First-principles data

r2SCAN ΔSCF on r2SCAN+rVV10 geometries run on bare a-InGaZnO4 surface, surface Ga atom (bonded to 3 O, and to C of the adsorbate; 1.5 Å below the adsorbate-free surface's top heavy atom) beside reacted GaMe3 (split into C2H6Ga (on O) and CH3 (on Ga)), coverage 0.86 per nm² (remark: its lab check passed, but had no case like this; one small patch, and a learned potential made the glass; its calibration, in a metal, may not carry over; other products may be lower) finished: Ga 2p3/2 BE (vs. E_vac of the adsorbate-free surface, one-point calibration to experiment) = 1122.34 eV